Task: estimate the r²SCAN ΔSCF result for a Ga atom (with a share of the trapped electrons; neighbours O at 1.88, 1.88 and 1.93 Å; nearest metal Ga at 2.56 Å; 1.51 Å from the defect) at an O vacancy (charge 0; the missing O was bonded to 2 In and 2 Ga; nearest metals Ga at 1.5 Å, Ga at 1.7 Å, In at 2.5 Å, In at 2.7 Å and In at 3.6 Å) in a-InGaO (In:Ga = 3:1) (remark: not checked against measurements; a learned potential made the glass).
Answer: Ga 2p chemical shift in binding energy, referenced to the average of all Ga sites in the defect-free film -0.11 eV

Q: What does HSE06 ΔSCF on r²SCAN geometries give for a Ga atom (neighbours O at 1.82, 1.86, 1.86 and 1.90 Å; nearest metal Ga at 2.90 Å; 3.57 Å from the defect) at interstitial H (charge +1; as a hydroxyl; nearest metals In at 2.5 Å, Ga at 2.6 Å, In at 2.6 Å, Ga at 2.8 Å and In at 2.8 Å) in a-InGaO (In:Ga = 2:1) (remark: not checked against measurements; a learned potential made the glass; without the cell's charged background, about 0.2 eV higher per unit of positive charge)?
A: The Ga 2p chemical shift in binding energy, referenced to the average of all Ga sites in the defect-free film is 0.19 eV.

Task: estimate the HSE06 ΔSCF on r²SCAN geometries result for a Ga atom (neighbours O at 1.82, 1.88 and 1.94 Å; H at 1.60 Å; nearest metal Zn at 3.15 Å; 1.6 Å from the defect) at an O vacancy holding one H (charge +1; as H on metal; the missing O was bonded to 1 In, 1 Ga and 1 Zn; nearest metals Ga at 1.8 Å, Zn at 2.3 Å, In at 2.6 Å, Ga at 3.2 Å and Zn at 3.3 Å) in amorphous indium gallium zinc oxide with an atomic ratio of In:Ga:Zn = 1:2:1 (remark: not checked against measurements; a learned potential made the glass; without the cell's charged background, about 0.2 eV higher per unit of positive charge).
Answer: Ga 2p chemical shift in binding energy, referenced to the average of all Ga sites in the defect-free film 0.21 eV

Task: estimate the PBEsol ΔSCF on HSE06 geometries result for a Ga atom (bonded to 3 N at 1.91 to 2.00 Å and 1 O at 1.94 Å; bonded to the added O; 1.2 Å into the Al0.25Ga0.75N from the interface at the N face (000-1) of Al0.25Ga0.75N) at an N dangling bond (backed by two Al and one Ga) with O in place of the N (charge 0; 1.0 Å into the Al0.25Ga0.75N from the interface at the N face (000-1) of Al0.25Ga0.75N) in a stack of SiO2/Al0.25Ga0.75N system (polar Al0.25Ga0.75N orientations) (remark: atoms' shifts narrowly missed their lab check; one small model of the interface).
Answer: Ga 2p core-level shift (CLS) from the mean binding energy inside the Al0.25Ga0.75N in the absence of the defect 0.80 eV, Ga 2p ΔBE (initial-state part, ref. mean BE inside Al0.25Ga0.75N without the defect) 0.54 eV and total Ga 2p BE shift minus its initial-state part (ref. mean line inside defect-free Al0.25Ga0.75N) 0.26 eV

Q: What does LAK ΔSCF on r²SCAN geometries give for a Ga atom (with a share of the trapped electrons; neighbours O at 1.84, 1.88 and 1.92 Å; nearest metal Zn at 2.53 Å; 1.54 Å from the defect) at an O vacancy (charge 0; the missing O was bonded to 2 Ga and 2 Zn; nearest metals Ga at 1.5 Å, Zn at 1.5 Å, Ga at 1.9 Å, Zn at 2.9 Å and Ga at 3.5 Å) in amorphous Ga-Zn oxide (Ga:Zn = 1:2) (remark: not checked against measurements; a learned potential made the glass)?
A: The Ga 2p chemical shift in binding energy, referenced to the average of all Ga sites in the defect-free film is -0.62 eV.

Task: estimate the r²SCAN ΔSCF result for a Ga atom (neighbours O at 1.86, 1.91, 1.94 and 2.26 Å; H at 1.68 Å; nearest metal Zn at 3.02 Å; 1.68 Å from the defect) at an O vacancy with one H 5.5 Å away (charge +1; as H on metal; the missing O was bonded to 1 In and 2 Ga; the metals nearest to the vacant site are Ga at 1.8 Å, Ga at 2.1 Å, In at 2.3 Å, Ga at 2.8 Å and Ga at 3.3 Å) in amorphous indium gallium zinc oxide with an atomic ratio of In:Ga:Zn = 2:3:1 (remark: not checked against measurements; a learned potential made the glass; without the cell's charged background, about 0.2 eV higher per unit of positive charge).
Answer: Ga 2p chemical shift in binding energy, referenced to the average of all Ga sites in the defect-free film 0.40 eV

Q: What does r²SCAN ΔSCF give for N on P's site next to a vacancy of P in zinc-blende GaP (space group F-43m) (charge +3, atom: Ga with 1 N at 1.95 Å and 2 P at 2.34 Å, 2.0 Å from the defect) (remark: such values missed their lab check, which had only other elements; one k-point can split like atoms by about 0.3 eV)?
A: The Ga 2p core-level shift relative to the perfect crystal is 1.68 eV, the initial-state Ga 2p binding-energy shift with respect to the pristine crystal is 1.56 eV and the final-state contribution to the Ga 2p core-level shift relative to the perfect crystal is 0.12 eV.

Q: What does HSE06 ΔSCF give for a Ga atom (bonded to 1 O at 1.84 Å and 2 N at 1.85 Å; 2.0 Å from the defect's centre; 1.1 Å into the GaN from the interface) at an N vacancy (charge +3; 0.6 Å into the GaN from the interface) in a stack of SiO2/GaN(1-100) (remark: atoms' shifts narrowly missed their lab check; one small model of the interface; includes a wider rearrangement of the stack; atoms move off their sites; not converged with the cell's size)?
A: The Ga 2p core-level shift (CLS) from the mean binding energy inside the GaN in the absence of the defect is 2.36 eV.

Task: estimate the LAK ΔSCF on r²SCAN geometries result for a Ga atom (neighbours O at 1.88, 1.92, 1.92 and 1.96 Å; H at 1.69 Å; nearest metal Zn at 2.80 Å; 1.69 Å from the defect) at interstitial H (charge -1; as H on metal; nearest metals Ga at 1.7 Å, Ga at 1.8 Å, Zn at 2.7 Å, Zn at 3.0 Å and Ga at 3.1 Å) in a-GaZnO (Ga:Zn = 2:1) (remark: not checked against measurements; a learned potential made the glass; usually not the lowest form at this charge; without the cell's charged background, about 0.2 eV higher per unit of positive charge).
Answer: Ga 2p chemical shift in binding energy, referenced to the average of all Ga sites in the defect-free film -0.52 eV

Q: What does LAK ΔSCF on r²SCAN geometries give for a Ga atom (with a share of the trapped electrons; neighbours O at 1.84, 1.93 and 2.01 Å; nearest metal Zn at 2.39 Å; 1.67 Å from the defect) at an O vacancy with one H 3.5 Å away (charge -1; as H on metal; the missing O was bonded to 1 Ga and 3 Zn; the metals nearest to the vacant site are Zn at 1.5 Å, Ga at 1.7 Å, Zn at 2.0 Å, In at 3.3 Å and Ga at 3.5 Å) in amorphous In-Ga-Zn oxide (In:Ga:Zn = 3:2:1) (remark: not checked against measurements; a learned potential made the glass; metals trap two of the electrons, and in HSE06 such forms are almost never as stable as charge +1; without the cell's charged background, about 0.2 eV higher per unit of positive charge)?
A: The Ga 2p chemical shift in binding energy, referenced to the average of all Ga sites in the defect-free film is -0.36 eV.

Task: estimate the r²SCAN ΔSCF on HSE06 geometries result for a Ga atom (bonded to 3 N at 1.87 to 1.89 Å and 1 H at 1.95 Å; bonded to the added H; 3.4 Å into the GaN from the interface at the N face (000-1) of GaN) at interstitial H (charge +1; 5.4 Å into the GaN from the interface at the N face (000-1) of GaN) in a stack of Al2SiO5/GaN(0001) (remark: atoms' shifts narrowly missed their lab check; one small model of the interface).
Answer: Ga 2p core-level shift (CLS) from the mean binding energy inside the GaN in the absence of the defect 1.27 eV

Q: What does HSE06 ΔSCF on r²SCAN geometries give for a Ga atom (with a share of the trapped electrons; neighbours O at 1.84, 1.84 and 1.99 Å; nearest metal In at 2.54 Å; 4.52 Å from the defect) at interstitial H (charge -1; as a hydroxyl; nearest metals Ga at 2.5 Å, In at 2.7 Å, Ga at 3.1 Å, In at 3.2 Å and Ga at 3.2 Å) in amorphous In-Ga oxide (In:Ga = 1:2) (remark: not checked against measurements; a learned potential made the glass; the structure isn't a minimum in HSE06; metals trap two of the electrons, and in HSE06 such forms are almost never as stable as charge +1; includes a lasting rearrangement of the glass; without the cell's charged background, about 0.2 eV higher per unit of positive charge)?
A: The Ga 2p chemical shift in binding energy, referenced to the average of all Ga sites in the defect-free film is -0.52 eV.

Q: What does HSE06 ΔSCF give for a Ga atom (bonded to 1 O at 1.89 Å and 3 N at 1.95 to 1.96 Å; 2.3 Å from the defect's centre; 0.7 Å into the GaN from the interface at the Ga face (0001) of GaN) at interstitial H (charge +1; 2.2 Å into the GaN from the interface at the Ga face (0001) of GaN) in a stack of Al2O3 on GaN(0001) (remark: atoms' shifts narrowly missed their lab check; one small model of the interface; the glass has partly ordered)?
A: The XPS binding-energy shift of Ga 2p from the same atom's defect-free value is 0.40 eV.

Task: estimate the HSE06 ΔSCF on r²SCAN geometries result for a Ga atom (with a share of the trapped electrons; neighbours O at 1.85, 2.00 and 2.00 Å; nearest metal In at 2.67 Å; 3.93 Å from the defect) at interstitial H (charge -1; as a hydroxyl; nearest metals Zn at 2.5 Å, Zn at 2.6 Å, Zn at 2.6 Å, Zn at 2.6 Å and In at 2.7 Å) in amorphous indium gallium zinc oxide with an atomic ratio of In:Ga:Zn = 1:1:2 (remark: not checked against measurements; a learned potential made the glass; it may ionize in a larger cell; metals trap two of the electrons, and in HSE06 such forms are almost never as stable as charge +1; includes a lasting rearrangement of the glass; without the cell's charged background, about 0.2 eV higher per unit of positive charge).
Answer: Ga 2p chemical shift in binding energy, referenced to the average of all Ga sites in the defect-free film -0.64 eV

Task: estimate the LAK ΔSCF on r²SCAN geometries result for a Ga atom (with a share of the trapped electrons; neighbours O at 1.84, 1.90 and 2.02 Å; nearest metal Zn at 2.50 Å; 1.49 Å from the defect) at an O vacancy (charge 0; the missing O was bonded to 1 In, 1 Ga and 2 Zn; nearest metals Ga at 1.5 Å, Zn at 1.7 Å, Zn at 2.1 Å, In at 2.4 Å and Zn at 3.4 Å) in amorphous indium gallium zinc oxide with an atomic ratio of In:Ga:Zn = 4:2:3 (remark: not checked against measurements; a learned potential made the glass).
Answer: Ga 2p chemical shift in binding energy, referenced to the average of all Ga sites in the defect-free film -0.47 eV

Q: What does r²SCAN ΔSCF on HSE06 geometries give for a Ga atom (bonded to 4 O at 1.79 to 1.92 Å; 2.3 Å from the defect's centre; 2.0 Å into the amorphous InGa3Zn2O8 from the interface) at an O vacancy with added 2 F (charge 0; 2.4 Å into the amorphous InGa3Zn2O8 from the interface) in a stack of a-HfO2/a-InGa3Zn2O8 stack (remark: atoms' shifts narrowly missed their lab check; one small model of the interface)?
A: The ΔE_B(Ga 2p) referenced to the average line position inside the a-InGa3Zn2O8 layer without the defect is -0.15 eV.

Q: What does LAK ΔSCF on r²SCAN geometries give for a Ga atom (neighbours O at 1.79, 1.84, 1.84 and 1.89 Å; nearest metal Ga at 2.83 Å) in amorphous Ga-Zn oxide (Ga:Zn = 5:1) (defect-free, quenched sample 8) (remark: not checked against measurements; a learned potential made the glass)?
A: The Ga 2p chemical shift in binding energy, referenced to the average of all Ga sites in the defect-free film is -0.37 eV.

Task: estimate the PBEsol ΔSCF on HSE06 geometries result for a Ga atom (bonded to 4 O at 1.83 to 1.90 Å; 3.0 Å from the defect's centre; 3.5 Å into the amorphous InGaZn4O7 from the interface) at an O vacancy (charge +2; 1.0 Å into the amorphous InGaZn4O7 from the interface) in a stack of amorphous Al2O3 on amorphous InGaZn4O7 (remark: atoms' shifts narrowly missed their lab check; one small model of the interface; includes a wider rearrangement of the stack).
Answer: XPS binding-energy shift of Ga 2p from the same atom's defect-free value -0.04 eV, initial-state part of the defect-induced Ga 2p BE shift (same atom, with vs. without the defect) 0.04 eV and Ga 2p ΔBE, final-state part (with defect minus without, same atom) -0.08 eV

Q: What does PBEsol ΔSCF on HSE06 geometries give for a Ga atom (bonded to 3 As at 2.45 to 2.57 Å and 1 S at 2.52 Å; bonded to the added S; 2.6 Å into the In0.5Ga0.5As from the interface) at an As dangling bond (backed by one As, one Ga and one In) with S in place of the As (charge 0; 1.3 Å into the In0.5Ga0.5As from the interface) in a stack of Al2O3 on In0.5Ga0.5As(001) with As termination (remark: atoms' shifts narrowly missed their lab check; one small model of the interface; the alloy is an ordered stand-in)?
A: The Ga 2p core-level shift (CLS) from the mean binding energy inside the In0.5Ga0.5As in the absence of the defect is 0.11 eV, the Ga 2p ΔBE (initial-state part, ref. mean BE inside In0.5Ga0.5As without the defect) is 0.03 eV and the total Ga 2p BE shift minus its initial-state part (ref. mean line inside defect-free In0.5Ga0.5As) is 0.08 eV.

Task: estimate the LAK ΔSCF on r²SCAN geometries result for a Ga atom (neighbours O at 1.91, 1.93, 2.05, 2.10 and 2.12 Å; H at 1.76 Å; nearest metal Ga at 2.99 Å; 1.76 Å from the defect) at an O vacancy with one H 3.6 Å away (charge -1; as H on metal; the missing O was bonded to 2 In and 1 Ga; the metals nearest to the vacant site are Zn at 1.5 Å, In at 1.9 Å, Zn at 2.1 Å, Zn at 2.6 Å and Ga at 3.0 Å) in amorphous InGaZnO4 (cooled at 270 K/ps) (remark: not checked against measurements; a learned potential made the glass; metals trap two of the electrons, and in HSE06 such forms are almost never as stable as charge +1; includes a lasting rearrangement of the glass; without the cell's charged background, about 0.2 eV higher per unit of positive charge).
Answer: Ga 2p chemical shift in binding energy, referenced to the average of all Ga sites in the defect-free film 0.03 eV

Task: estimate the HSE06 ΔSCF on r²SCAN geometries result for a Ga atom (neighbours O at 1.81, 1.84 and 1.87 Å; H at 1.57 Å; nearest metal Ga at 2.94 Å; 1.57 Å from the defect) at interstitial H (charge -1; as H on metal; nearest metals Ga at 1.6 Å, Ga at 2.3 Å, Ga at 2.4 Å, Ga at 2.9 Å and In at 3.2 Å) in a-InGaO (In:Ga = 1:5) (remark: not checked against measurements; a learned potential made the glass; usually not the lowest form at this charge; without the cell's charged background, about 0.2 eV higher per unit of positive charge).
Answer: Ga 2p chemical shift in binding energy, referenced to the average of all Ga sites in the defect-free film -0.40 eV

Q: What does r²SCAN ΔSCF give for a Ga atom (neighbours O at 1.84, 1.86, 1.88 and 1.88 Å; nearest metal Zn at 2.95 Å) in a-GaZnO (Ga:Zn = 1:5) (defect-free, quenched sample 4) (remark: not checked against measurements; a learned potential made the glass)?
A: The Ga 2p chemical shift in binding energy, referenced to the average of all Ga sites in the defect-free film is 0.16 eV.

Q: What does HSE06 ΔSCF on r²SCAN geometries give for a Ga atom (with a share of the trapped electrons; neighbours O at 1.85, 1.89 and 1.91 Å; nearest metal Ga at 2.60 Å; 1.71 Å from the defect) at an O vacancy (charge 0; the missing O was bonded to 3 Ga; nearest metals Ga at 1.4 Å, Ga at 1.7 Å, Ga at 2.4 Å, Ga at 3.5 Å and In at 3.6 Å) in amorphous indium gallium zinc oxide with an atomic ratio of In:Ga:Zn = 1:4:1 (remark: not checked against measurements; a learned potential made the glass)?
A: The Ga 2p chemical shift in binding energy, referenced to the average of all Ga sites in the defect-free film is -0.58 eV.

Q: What does HSE06 ΔSCF give for a Ga atom (bonded to 4 O at 1.82 to 1.95 Å; 3.2 Å from the defect's centre; 3.3 Å into the amorphous InGaZnO4 from the interface) at an O vacancy with 2 N in place of 2 O beside it (charge +2; 1.1 Å into the amorphous InGaZnO4 from the interface) in a stack of a-SiO2/a-InGaZnO4 stack (remark: atoms' shifts narrowly missed their lab check; one small model of the interface; includes a wider rearrangement of the stack; an unsure alignment)?
A: The ΔE_B(Ga 2p) referenced to the average line position inside the a-InGaZnO4 layer without the defect is 0.65 eV.